First-principles data

1. hexagonal Te2ZnZr6 [P-62m, No. 189]: DFT-r2SCAN ΔH_f -0.61 eV/atom
2. BaMgZn2 [Pnma]: DFT-r2SCAN ΔH_f -0.16 eV/atom
3. trigonal ordered Sc4.5Al1.5N [P-3m1, No. 164]: DFT-r2SCAN ΔH_f -0.90 eV/atom
4. rhombohedral InPrTe2 [R-3m, No. 166]: r2SCAN+rVV10 ΔH_f -1.16 eV/atom
5. monoclinic ordered Hf0.5Zr0.5Ir [Pm, No. 6], without spin polarization: DFT-r2SCAN ΔH_f -0.97 eV/atom
6. rhombohedral H6Na2O6Zr [R-3, No. 148]: r2SCAN+rVV10 ΔH_f -1.78 eV/atom
7. hexagonal Bi2O9Si3 [P6_3/m, No. 176]: DFT-r2SCAN ΔH_f -2.45 eV/atom
8. monoclinic Ag2Al2STe3 [C2, No. 5]: DFT-r2SCAN ΔH_f -0.53 eV/atom